Calculated properties

When In3As2Sb (space group P3m1) is calculated with vdW-DF-cx, the calculated band gap E_g is 0.00 eV.

When Sr2PbNbO6 (space group I4/m) is calculated with GGA-PBEsol, the density of states N(E) averaged over approximately E_F ± 0.2 eV is 0.207 states/eV per atom.

We ran MACE-MPA-0 (machine-learned potential) on CaLa₂HfO₆ (space group #14) and found that its isotropic shear modulus μ (Hill approximation) is 60.69 GPa, its isotropic Young's modulus in the Voigt–Reuss–Hill (VRH) scheme is 157.8 GPa, its Poisson's ratio (Voigt–Reuss–Hill average) is 0.300, its longitudinal sound velocity v_l (polycrystalline) is 5.628 km s⁻¹, its polycrystalline transverse sound velocity is 3.010 km s⁻¹ and its elastic Debye temperature θ_D is 408.7 K.

We ran GGA-PBEsol on In₂Al₄N₅P (space group #156) (-0.5% biaxial strain parallel to (0001)) and found that its mean atomic volume is 13.4 A^3/atom.

When CoNiGeSi (space group #4) (+0.8% biaxial strain parallel to (001)) is calculated with WC, the mean atomic volume is 11.7 A^3/atom.

We ran GGA-PBE on SnZn₅S₆ (space group #156) and found that its calculated band gap E_g is 0.47 eV.

When PtNi5 (space group Pmmm) (-2% uniaxial strain along [001]) is calculated with GGA-PBE, the a is 2.601 Å, the lattice parameter b is 3.582 Å, the lattice parameter c is 7.548 Å, the mass per unit volume is 11.54 g/cm3, the mean distance to the closest neighbouring atom is 2.437 Å and the minimum distance from Pt to its nearest neighbors is 2.576 Å.

When Ge₃Si₃N₈ (space group #174) is calculated with HSE06@PBE, the calculated minimum direct band gap is 4.792 eV.

We ran GGA-PBEsol on HgMg2SeTe2 (space group P3m1) (+2.4% biaxial strain in the (0001) plane) (remark: without LO-TO splitting) and found that its highest optical phonon frequency at Γ is 279 cm⁻¹.

When WAsI (space group P-6m2) is calculated with rev-vdW-DF2, the mean atomic volume is 21.5 A^3/atom.

When GeSi₃O₈ (space group #5) (-0.8% biaxial strain parallel to (001)) is calculated with MACE-MPA-0 (machine-learned potential), the mean atomic volume is 15.4 A^3/atom.

When TiTaSi₄ (space group #38) (+1% [010] uniaxial strain, lateral dimensions fixed) is calculated with GGA-PBEsol, the mean distance to the closest neighbouring atom is 2.512 Å, the minimum distance from Ta to its nearest neighbors is 2.619 Å and the longest Ta bond length in the first coordination shell is 2.931 Å.

We ran LDA on AlNbCo6 (space group P4/mmm) and found that its formation energy is -0.27 eV atom⁻¹.

When BST50 (space group #123) ((001) biaxial strain, ε_∥ = +1.5%, ε_⊥ = 0) is calculated with optB88-vdW, the calculated band gap E_g is 1.79 eV. In the lab, Ba0.5Sr0.5TiO3 (alloy, Pm-3m) shows an optical gap of 3.05 eV (film, spin-coated at 5500 rpm on Si, annealed at 850 C, Tauc plot from reflectance).

We ran GGA-PBE on ZrTiSiGe (space group #6) and found that its mean atomic volume is 17.2 A^3/atom.

When hexagonal lanthanum chloride (-2.4% biaxial strain parallel to (0001)) is calculated with GGA-PBEsol, the a is 7.249 Å, the lattice parameter c is 4.402 Å, the mass per unit volume is 4.066 g/cm3, the mean distance to the closest neighbouring atom is 2.874 Å, the minimum distance from Cl to its nearest neighbors is 2.874 Å and the longest Cl bond length in the first coordination shell is 2.930 Å. Experiment gives unstrained LaCl3 (P63/m) a = 7.483, c = 4.375 Å. Experiment gives unstrained LaCl3 (hexagonal, P63/m) a density of 3.818 g/cm³.